First-principles data

According to binary-encounter-Bethe (BEB) theory on Hartree-Fock orbitals with an ωB97M-V threshold, gaseous GaH(AsH3) (name: (arsine)hydridogallium) (remark: not checked against measurements) has a maximum total electron ionization cross section σ_max of 9.51 Å² and an electron impact energy at maximum σ_ion of 57 eV.
According to binary-encounter-Bethe (BEB) theory on Hartree-Fock orbitals with an ωB97M-V threshold, gaseous Ti(SH)4 (name: tetrakis(sulfanyl)titanium) (remark: not checked against measurements; Hartree-Fock's electronic state may differ from DFT's) has a maximum total electron ionization cross section σ_max of 18.6 Å² and an electron impact energy at maximum σ_ion of 64 eV.
At the binary-encounter-Bethe (BEB) theory on Hartree-Fock orbitals with an ωB97M-V threshold level, gaseous ZrF (name: zirconium monofluoride) (remark: not checked against measurements; Hartree-Fock's electronic state may differ from DFT's; a ground state's spin is unsure) shows a maximum total electron ionization cross section σ_max of 6.51 Å² and an electron impact energy at maximum σ_ion of 57 eV.
At the binary-encounter-Bethe (BEB) theory on Hartree-Fock orbitals with an ωB97M-V threshold level, gaseous HfCpH3 (name: (cyclopentadienyl)trihydridohafnium) (remark: not checked against measurements; Hartree-Fock's electronic state may differ from DFT's) shows a maximum total electron ionization cross section σ_max of 15.9 Å² and an electron impact energy at maximum σ_ion of 70 eV.
According to binary-encounter-Bethe (BEB) theory on Hartree-Fock orbitals with an ωB97M-V threshold, gaseous SiF2(NH3) (name: amminedifluorosilicon) (remark: not checked against measurements) has a maximum total electron ionization cross section σ_max of 7.55 Å² and an electron impact energy at maximum σ_ion of 88 eV.
At the binary-encounter-Bethe (BEB) theory on Hartree-Fock orbitals with an ωB97M-V threshold level, gaseous Al(NEt2)2 (name: bis(diethylamido)aluminium) (remark: not checked against measurements) shows a maximum total electron ionization cross section σ_max of 28.8 Å² and an electron impact energy at maximum σ_ion of 74 eV.
At the binary-encounter-Bethe (BEB) theory on Hartree-Fock orbitals with an ωB97M-V threshold level, gaseous SbI3 (name: antimony triiodide) (remark: not checked against measurements) shows a maximum total electron ionization cross section σ_max of 19.9 Å² and an electron impact energy at maximum σ_ion of 53 eV.
At the binary-encounter-Bethe (BEB) theory on Hartree-Fock orbitals with an ωB97M-V threshold level, gaseous SiHMe (name: hydrido(methyl)silicon) (remark: not checked against measurements) shows a maximum total electron ionization cross section σ_max of 7.35 Å² and an electron impact energy at maximum σ_ion of 60 eV.
According to binary-encounter-Bethe (BEB) theory on Hartree-Fock orbitals with an ωB97M-V threshold, gaseous TiH2 (name: titanium dihydride) (remark: not checked against measurements; Hartree-Fock's electronic state may differ from DFT's) has a maximum total electron ionization cross section σ_max of 5.47 Å² and an electron impact energy at maximum σ_ion of 59 eV.
At the binary-encounter-Bethe (BEB) theory on Hartree-Fock orbitals with an ωB97M-V threshold level, gaseous TaO2(OH) (name: hydroxodioxotantalum) (remark: not checked against measurements; Hartree-Fock's electronic state may differ from DFT's) shows a maximum total electron ionization cross section σ_max of 8.66 Å² and an electron impact energy at maximum σ_ion of 92 eV.
According to binary-encounter-Bethe (BEB) theory on Hartree-Fock orbitals with an ωB97M-V threshold, gaseous ZnCl2(NHMe2) (name: dichloro(dimethylamine)zinc) (remark: not checked against measurements) has a maximum total electron ionization cross section σ_max of 16.9 Å² and an electron impact energy at maximum σ_ion of 76 eV.
At the binary-encounter-Bethe (BEB) theory on Hartree-Fock orbitals with an ωB97M-V threshold level, gaseous MoO2(NEtMe) (name: (ethylmethylamido)dioxomolybdenum) (remark: not checked against measurements; Hartree-Fock's electronic state may differ from DFT's) shows a maximum total electron ionization cross section σ_max of 16.0 Å² and an electron impact energy at maximum σ_ion of 85 eV.